Co4Sb3As (Pmm2) was studied in HSE06, where its calculated electronic band gap equals 0.00 eV.
Pb3TeSe2 (C2/c) was studied in r²SCAN+rVV10, where its minimum lead–selenium bond distance d_min equals 3.03 Å and its minimum lead–tellurium bond distance d_min equals 3.18 Å.
Within r2SCAN, HfZr2NbO (P4/mmm) is found to have an electric field gradient V_zz at Hf of 3.95 ×10²¹ V/m², an EFG asymmetry parameter η at the Hf site of 0.00, a magnitude of the Hf quadrupole coupling constant of 322 MHz, a highest ν_NQR(Hf) of 69.0 MHz, an electric field gradient V_zz at Zr of 3.01 ×10²¹ V/m² and an EFG asymmetry parameter η at the Zr site of 0.08.
HgZnTe2 (Pmn2_1) was studied in r²SCAN+rVV10, where its bulk modulus B equals 47 GPa.